DFT results

Pb$_2$TiRuO$_6$ [I4/m, tetragonal], $\mathrm{F_{O}}$ (site 1 of 2), 16.7% F doping
functional: DFT-r2SCAN
density of states within about 0.4 eV of the Fermi level: 0.224 states/eV per atom
spin polarisation near the Fermi level: -76.11 %
net spin moment of the cell: 1 μB
largest spin moment on one atom: 0.613 μB

Bi2PV3C6, sheet
functional: optB88-vdW
remark: doubtful
electron affinity: 5.48 eV

WMoTe4 [Cm]
functional: DFT (LDA)
remark: doubtful
mean electron effective mass: 0.46 m_e

MgO(1 0 0) [P4$_2$/mnm, tetragonal], 13.9 Å slab
functional: AM05
computed band gap: 2.91 eV
experiment: bulk MgO (phase not stated): band gap 7.8 eV (bulk value, approximate)

WMo$_2$S$_3$Se$_3$, two-dimensional crystal
functional: DFT-HSE06
computed band gap: 2.19 eV

IrAl, thin film exposing the (110) face, thickness ≈ 11 Å
functional: MS2
computed band gap: 0.00 eV

Pd$_2$Ni$_3$, thin film exposing the (100) face, film thickness ~7 Å, {211}-oriented with respect to the parent cubic axes
functional: PW91
work function: 4.96 eV

Co$_2$PBr(11$\bar{2}$0) [P$\bar{6}$m2, hexagonal], 4.8 Å slab
functional: DFT (LDA)
remark: doubtful: it includes the strain energy of another functional's geometry
surface energy: 1.37 J/m2

InGaO$_3$ [R3c, rhombohedral], $\mathrm{P_{In}}$, sublattice concentration 1/8
functional: HSE06@PBE
computed widest gap near the Fermi level: 1.942 eV
computed gap between filled and empty levels: 1.599 eV
experiment: undoped InGaO3 (β-Ga2O3 type, C2/m): band gap 3.3 eV (approximate)

LaYO3 [P3m1]
functional: DFT-PBE
remark: doubtful: it includes the strain energy of another functional's geometry
formation energy: -3.46 eV/atom

YScN$_2$(1 1 0) [P4/mmm, tetragonal], 11.8 Å slab
functional: WC
remark: doubtful: it includes the strain energy of another functional's geometry
surface energy: 1.15 J/m2

Sn3SeTe2 [P-3m1], (11-20) surface, 6.6 Å film
functional: DFT-PBEsol
mean distance to the nearest neighbour: 2.966 Å
distance between the film's outermost nuclei: 4.236 Å
shortest distance between two atoms: 2.841 Å